Computed values

Task: estimate the PBEsol result for SnGe₃Si₂N₈ (Pm) ((001) in-plane biaxial strain of +1%).
Answer: lattice constant a 8.050 Å, lattice constant b 3.102 Å, lattice constant c 8.051 Å, density 4.809 g/cm³, mean distance to the nearest neighbour 1.804 Å and shortest distance from N to its first shell of neighbours 1.706 Å

Q: What does PBE give for TiHf₂Pb₃O₉ (P4/mmm) (at a pressure of 12 GPa)?
A: The lattice constant a is 4.023 Å, the lattice constant c is 11.97 Å, the density is 10.03 g/cm³, the mean distance to the nearest neighbour is 2.143 Å, the shortest distance from O to its first shell of neighbours is 1.889 Å and the longest distance from O to its first shell of neighbours is 2.059 Å.

Q: What does PBE give for SnFeCu₂ (Amm2) (at a pressure of 6 GPa)?
A: The lattice constant a is 4.342 Å, the lattice constant b is 5.344 Å, the lattice constant c is 9.442 Å, the density is 9.144 g/cm³, the mean distance to the nearest neighbour is 2.583 Å and the shortest distance from Cu to its first shell of neighbours is 2.499 Å.

Q: What does PBE+D3(BJ) give for TiMoSe2Te2 (Pm) (at 1 GPa)?
A: The lattice constant a is 5.957 Å, the lattice constant b is 3.438 Å, the lattice constant c is 13.00 Å, the density is 7.025 g/cm³, the mean distance to the nearest neighbour is 2.592 Å and the shortest distance from Te to its first shell of neighbours is 2.722 Å.